First-principles data

TaSbNbVO10 (Pm)
functional: PBE0
remark: doubtful: it includes the strain energy of another functional's geometry
energy of mixing from Ta2NbVO10 and Sb2NbVO10 in the Pm structure: 3.451 meV/atom